First-principles data

crystal, case, theory, remark, defect transition level (-1/-2) above EV of Al0.5Ga0.5N [eV], "thermodynamic transition level (-1/-2), energy below the conduction band edge of Al0.5Ga0.5N [eV]", defect transition level (-2/-3) above EV of GaN [eV], "thermodynamic transition level (-2/-3), energy below the conduction band edge of GaN [eV]", defect transition level (-2/-3) above EV of Al0.5Ga0.5N [eV], "thermodynamic transition level (-2/-3), energy below the conduction band edge of Al0.5Ga0.5N [eV]"
a Ga vacancy near the interface of pseudomorphic Al0.5Ga0.5N on GaN(0001), "6.2 Å into the GaN from interface 1, the Ga face, (0001), of GaN against Al0.5Ga0.5N, at a site bonded to 4 N", HSE06, one site in one model; this method missed its lab check, 2.30, 1.85, 2.23, 0.98, 2.71, 1.44